Formula & Space group & System & measured & Method & Remark & Result \\
\hline
zinc-blende SiGe & F-43m & +1.6% biaxial strain in the (001) plane & - & DFT-LDA & - & mean atomic volume 21.2 A^3/atom \\
HgMn$_2$O$_4$ & C2/c & - & - & DFT (PBE) & - & heat of formation -1.28 eV atom⁻¹ \\
GeTiO4 & P-3m1 & P-3m1 order with 62% unlike pairs & - & SevenNet-0 (machine-learned potential) & - & mean atomic volume 23.1 A^3/atom \\
VMoN$_2$ & P4/mmm & - & - & DFT (PBE) & - & DOS within ~0.2 eV of E$_F$ 0.796 states/eV per atom; ⟨v$_F$⟩ 3.863 10⁵ m/s; spin polarisation near the Fermi level 15.60 %; maximum local spin moment 0.549 μ_B \\
HfMoO$_5$ & Pm & -0.75% (001) biaxial strain & - & PET-OMat-S+D3(BJ) (machine-learned potential) & - & strain energy 1.221 meV per atom; mean biaxial stress (tension positive) -1.925 GPa \\
Fe$_4$STe$_3$ & I4mm & at p = 3 GPa & - & DFT-LDA & - & DOS within ~0.2 eV of E$_F$ 0.928 states/eV per atom; spin polarisation near the Fermi level -17.89 %; maximum local spin moment 1.697 μ_B \\
LiAg$_3$Rh$_2$O$_6$ & C2/m & ε_[001] = +3%, uniaxial & - & DFT (PBE) & - & largest Rh–ligand distance in the first coordination shell 2.011 Å; average lateral strain -1.183 % \\
alpha-CsSnBr$_3$ & - & +1.2% (111) biaxial strain & - & HSE06 hybrid DFT & - & computed direct band gap 0.591 eV \\
Co$_3$NiSi$_8$ & R$\bar{3}$m & +2% (10$\bar{1}$0) biaxial strain & - & DFT (PBE) & - & a-axis length 3.764 Å; c-axis lattice parameter 38.01 Å; density ρ 4.828 g/cm^3; mean NN distance 2.319 Å; minimum first-shell coordination distance d$_{min}$ of Co 2.303 Å; largest Co–ligand distance in the first coordination shell 2.368 Å \\
Rb3V3O8 & P-3m1 & - & - & PBE+U & - & maximum local spin moment 1.840 μ_B \\
W$_5$Mo$_2$C$_7$ & Cm & ε_[001] = +1.2%, uniaxial & - & r2SCAN meta-GGA & - & a-axis length 7.567 Å; b 2.904 Å; c-axis lattice parameter 13.34 Å; density ρ 13.54 g/cm^3; mean NN distance 2.192 Å; minimum first-shell coordination distance d$_{min}$ of C 2.189 Å \\
SnWO5 & Pm & +5.4% shear strain between [100] and [010] & - & DFT (PBE) & doubtful: the cells may differ in a second way, such as a distortion that only some of them made, so their differences needn't come from the stated change & electron band mass 0.57 m0 \\
wurtzite AlP & P63mc & -2.4% biaxial strain in the (11-20) plane & - & WC & - & mean atomic volume 20.1 A^3/atom \\
Mg$_2$HfO$_4$ & Imma & - & - & DFT (PBEsol) & - & mean atomic volume 11.7 A^3/atom \\
Cu & Fm$\bar{3}$m & - & density = 8.96 g/cm³ (cubic, 298 K), a = 3.61 Å (fcc, 298 K) & DFT (PBE) & - & density ρ 8.791 g/cm^3; mean NN distance 2.570 Å; a-axis length 3.635 Å; avg. NN distance at the Cu site (12 neighbors) 2.570 Å \\
Bi$_2$Te$_3$ & R$\bar{3}$m & at p = 4.5 GPa & Bi2Te3 (tetradymite-type, R-3m) at ambient pressure: band gap = 0.13 eV (300 K) & DFT-LDA & - & computed bandgap 0.17 eV \\